Cd₄O₈SiSn (space group #156)
functional: optPBE-vdW
volume: 14.8 Å³ per atom

O₅Ti₄ (space group #87), +2% biaxial strain in the (001) plane
functional: SevenNet-0 (machine-learned potential)
energy relative to the unstrained cell: 6.562 meV/atom
mean in-plane stress, positive in tension: 4.918 GPa

vysotskite (palladium sulfide) (space group #84), +2.4% uniaxial strain along [100], other dimensions held
functional: SevenNet-l3i5 (machine-learned potential)
energy relative to the unstrained cell: 4.002 meV/atom
uniaxial stress, positive in tension: 2.961 GPa

IKNiO₆ (space group #149)
functional: PBEsol
energy of formation: -0.88 eV per atom

GeN₈Si₅ (space group #216)
functional: SevenNet-0+D3(BJ) (machine-learned potential)
volume: 8.6 Å³ per atom

MnPt2Li (space group Fm-3m)
functional: MS-B86bl
remark: not the ground state
energy of formation: -0.54 eV per atom

ZnWN2 (space group P63/mmc)
functional: PBEsol
elastic constant C33: 486.1 GPa
elastic constant C44: 58.34 GPa
Poisson's ratio (Hill average): 0.319
longitudinal speed of sound in a polycrystal: 6.124 km/s
transverse speed of sound in a polycrystal: 3.158 km/s
elastic Debye temperature: 493.0 K

BiCdP (space group #5)
functional: PET-OMat-S (machine-learned potential)
shear modulus (Hill average): 13.25 GPa
Young's modulus (Hill average): 34.34 GPa
Poisson's ratio (Hill average): 0.296
longitudinal speed of sound in a polycrystal: 2.608 km/s
transverse speed of sound in a polycrystal: 1.405 km/s
elastic Debye temperature: 151.9 K

FeGe₄La₂Rh (space group #38), +1.5% biaxial strain in the (010) plane
functional: r²SCAN
longest distance from La to its first shell of neighbours: 3.763 Å
strain normal to the (010) plane: -1.143 %

C₃Re₂V₂ (space group #12)
functional: r²SCAN
calculated band gap: 0.00 eV

Ga₂P₂Sr (space group #194)
functional: r²SCAN
onset of strong absorption (10 per μm): 2.273 eV
reflectance at 589 nm: 36.02 %
refractive index at 589 nm: 3.983
extinction coefficient at 589 nm: 0.268
refractive index at 193 nm: 1.344
extinction coefficient at 193 nm: 2.513

AlNbO₇Sc₂ (space group #12), C2/m order with 0% unlike pairs
functional: PBEsol
energy of formation: -3.14 eV per atom